Simulation summary

1. MgSeO4 in Cmcm: DFT-r2SCAN nearest-neighbour Se–O distance 1.62 Å, nearest-neighbour Mg–O distance 2.02 Å
2. Bi3RbS5 in Pnma: r2SCAN+rVV10 nearest-neighbour Bi–S distance 2.61 Å, nearest-neighbour Rb–S distance 3.26 Å
3. Mn8Sr13O30 in P-1: r2SCAN+U nearest-neighbour Mn–O distance 1.81 Å, nearest-neighbour Sr–O distance 2.41 Å
4. CuAgBa4O6 in Cmcm: r2SCAN+U nearest-neighbour Cu–O distance 1.84 Å, nearest-neighbour Ag–O distance 2.10 Å, nearest-neighbour Ba–O distance 2.59 Å
5. VOF2 in C2: r2SCAN+U nearest-neighbour V–O distance 1.61 Å, nearest-neighbour V–F distance 1.92 Å
6. Tl5Se2Cl in P4/ncc: r2SCAN+rVV10 nearest-neighbour Tl–Se distance 3.02 Å, nearest-neighbour Tl–Cl distance 3.17 Å
7. Sn5Pd3La2 in Ibam: DFT-r2SCAN nearest-neighbour Pd–Sn distance 2.60 Å, nearest-neighbour La–Sn distance 3.24 Å
8. SrIr2Sn2 in I4/mmm: DFT-r2SCAN Ir–Ir nearest-neighbor distance 2.47 Å, nearest-neighbour Ir–Sn distance 2.71 Å, nearest-neighbour Sr–Ir distance 3.43 Å